First-principles data

Within DFT (PBEsol), a (311)-oriented L12-ordered Pt3Cr surface (t_film = 3.5 Å) (remark: doubtful: the result may have an error that comes from the set-up or the analysis) is found to have a largest on-site spin moment of 3.071 Bohr magnetons.
Cr_Ga in α-silver gallium oxide (space group R-3m) (doped with 25% chromium) was studied in hybrid DFT (HSE06) (remark: doubtful: two programs disagree under PBEsol), where its largest on-site spin moment equals 2.894 Bohr magnetons.
NiCa2N2 (space group I4/mmm) was studied in GAM, where its largest on-site spin moment equals 0.941 Bohr magnetons.
Within DFT (r2SCAN), Ni5Mg3O8 (space group R-3m) (remark: not the ground state) is found to have a largest on-site spin moment of 1.700 Bohr magnetons.
chromium sulfide chloride (CrSCl) (space group P3m1) was studied in HLE17, where its largest on-site spin moment equals 3.429 Bohr magnetons.
LiNbO3-type nickel titanate was studied in DFT (PBEsol) (remark: not the ground state), where its largest on-site spin moment equals 1.510 Bohr magnetons. In experiments on NiTiO3 (trigonal, R-3), the ordered moment is 2.2 μB (for Ni, 4.2 K).
Within DFT (PBEsol), a (100)-oriented FeSrB surface (space group P4/nmm) (t_film = 3.7 Å) (remark: doubtful) is found to have a largest on-site spin moment of 0.170 Bohr magnetons.
Within r2SCAN+rVV10, Re2VO8 (space group P-3m1) is found to have a largest on-site spin moment of 2.188 Bohr magnetons.
Fe_Rh (next to 12 Rh) in Rh7Ta (space group Fm-3m) (on 1 of 28 sublattice sites) was studied in hybrid DFT (HSE06), where its largest on-site spin moment equals 3.782 Bohr magnetons.
Within vdW-DF-cx, CuNiWTi (space group P4mm) is found to have a largest on-site spin moment of 0.001 Bohr magnetons.
NpNaCO5 (space group Pmn21) was studied in SOGGA11, where its largest on-site spin moment equals 2.110 Bohr magnetons.
The (100) surface of Li2RuSnO6 (space group Pnn2) (4.9 Å film) was studied in vdW-DF, where its largest on-site spin moment equals 0.000 Bohr magnetons.